Simulation summary

(010)-oriented SiGe surface in Amm2, hydrogen-terminated film, 13.9 Å thick / r²SCAN / VBM depth below vacuum 4.55 eV
Sb2SeTe2, 2D sheet / PBE (remark: doubtful) / VBM depth below vacuum 4.87 eV
(100)-oriented In5P3Bi2 surface in I-4m2, 8.8 Å thick film / r²SCAN / VBM depth below vacuum 4.45 eV
WMoSSe3 in Pmn21, 2D sheet, number of layers: 1 / HSE06@PBE (remark: doubtful) / VBM depth below vacuum 5.32 eV
(010)-oriented Bi2Sb2Se3Te3 surface in Cm, 4.2 Å thick film / HSE06@PBE / VBM depth below vacuum 5.63 eV
(110)-oriented chalcopyrite magnesium silicon nitride surface, 6.5 Å thick film / HSE06@PBE / VBM depth below vacuum 6.15 eV
diamond cubic Si in Fd-3m, (001) surface, 9.5 Å film, hydrogen-capped / PBEsol / VBM depth below vacuum 5.06 eV
gallium monoselenide, 2D sheet / PBEsol / VBM depth below vacuum 5.88 eV
Sb4Se5S in Pmn21, 2D sheet, 2L / PBE+D3(BJ) / VBM depth below vacuum 5.09 eV
(100)-oriented CsLaCdN2 surface in Cmc21, 7.4 Å thick film / PBEsol / VBM depth below vacuum 2.56 eV
(11-20)-oriented Al2NP surface in R3m, 6.9 Å thick film / r²SCAN / VBM depth below vacuum 5.50 eV
WMoS2Se2 in Pm, 2D sheet, 2L / LDA (remark: doubtful) / VBM depth below vacuum 4.70 eV
HfSnSeS3, 2D sheet / HSE06 / VBM depth below vacuum 6.83 eV
(11-20)-oriented HfSiC2 surface in R3m, 11.5 Å thick film / PBEsol / VBM depth below vacuum 3.64 eV
(11-20)-oriented InGaAsSb surface in R3m, 6.6 Å thick film / PBE / VBM depth below vacuum 4.78 eV
delafossite CuYO2 in R-3m, (11-20) surface, 7.0 Å film / PBE / VBM depth below vacuum 4.15 eV